Nb6AlGa (Amm2) was studied in DFT (PBEsol), where its enthalpy of formation equals -0.21 eV/atom.
Within HSE06 hybrid DFT, WVO4 (Pmn21, #31) (remark: doubtful) is found to have an enthalpy of formation of -2.16 eV/atom.
Cd3ZnSe3Te (Pmm2) was studied in MACE-MPA-0 (machine-learned potential), where its enthalpy of formation equals -0.60 eV/atom.
LiTbS2 (R-3m, #166) was studied in DFT (PBEsol), where its enthalpy of formation equals -1.87 eV/atom.
Within SOGGA, Sn8Pb (I4/mmm) is found to have an enthalpy of formation of -0.07 eV/atom.
InB3N4 (Cm, #8) was studied in DFT (PBEsol), where its enthalpy of formation equals -0.71 eV/atom.
Co2AgAl (P4/mmm) was studied in DFT (PBEsol), where its enthalpy of formation equals 0.05 eV/atom.
Within r2SCAN meta-GGA, Cd2Be4Se3S3 (P1) is found to have an enthalpy of formation of -0.92 eV/atom.
Within DFT (PBEsol), WTe2 (P-6m2) (remark: doubtful: it includes the strain energy of another functional's geometry) is found to have an enthalpy of formation of -0.09 eV/atom. Experiment gives WTe2 (Pmn21) a formation enthalpy of -38 kJ/mol (single crystal, 298.15 K, fluorine combustion calorimetry).
NaK2NF6 (Fm-3m, #225) was studied in DFT-LDA, where its enthalpy of formation equals -1.83 eV/atom.
Within optB88-vdW, AlNbTiC (P-3m1, #164) (remark: doubtful: it includes the strain energy of another functional's geometry) is found to have an enthalpy of formation of -0.66 eV/atom.
Al3BN3Sb (Amm2) was studied in OFR2, where its enthalpy of formation equals -0.63 eV/atom.